With r2SCAN, we obtain for CrTa17N9 [P1] a shear modulus μ of 128 GPa and a modulus of elasticity in tension of 334 GPa.
With r2SCAN, we obtain for Ga2 Os2 Th3 [No. 71] a shear modulus μ of 41 GPa and a modulus of elasticity in tension of 110 GPa.
Calculations on Cr1 Mn6 O7 [No. 115] with r2SCAN+U yield a shear modulus μ of 27 GPa and a modulus of elasticity in tension of 74 GPa.
With r2SCAN, we obtain for Ge10 Mg11 Mn7 Ni2 O40 [No. 166] a shear modulus μ of 90 GPa and a modulus of elasticity in tension of 232 GPa.
With r2SCAN, we obtain for Zn2Fe6S11 [C2] a shear modulus μ of 21 GPa and a modulus of elasticity in tension of 53 GPa.
Calculations on Cr1 Mn1 N2 Ta2 [No. 99] with PBEsol yield a shear modulus μ of 177 GPa and a modulus of elasticity in tension of 450 GPa.
Calculations on Ta6Co6Si [P63/mmc] with r2SCAN yield a shear modulus μ of 133 GPa and a modulus of elasticity in tension of 340 GPa.
Calculations on Co2GeO4 [I-42d] with r2SCAN yield a shear modulus μ of 31 GPa and a modulus of elasticity in tension of 86 GPa.
With r2SCAN, we obtain for Cs2TeO3 [P-3m1] a shear modulus μ of 5 GPa and a modulus of elasticity in tension of 15 GPa.
Calculations on Zr2Nb2C3 [C2/m] with r2SCAN yield a shear modulus μ of 141 GPa and a modulus of elasticity in tension of 344 GPa.
With r2SCAN, we obtain for Be4 Ni1 O3 [No. 115] a shear modulus μ of 132 GPa and a modulus of elasticity in tension of 327 GPa.
With r2SCAN, we obtain for Fe2 O9 W2 [No. 11] a shear modulus μ of 36 GPa and a modulus of elasticity in tension of 98 GPa.
With r2SCAN, we obtain for Ba2 P4 Si1 [No. 122] a shear modulus μ of 31 GPa and a modulus of elasticity in tension of 77 GPa.
With r2SCAN+U, we obtain for Cd1 Mn3 O4 [No. 215] a shear modulus μ of 22 GPa and a modulus of elasticity in tension of 62 GPa.
With r2SCAN, we obtain for C1 Mn3 Ta3 [No. 109] a shear modulus μ of 135 GPa and a modulus of elasticity in tension of 317 GPa.
With r2SCAN, we obtain for potassium ferrite (KFeO₂) [No. 122] a shear modulus μ of 22 GPa and a modulus of elasticity in tension of 60 GPa.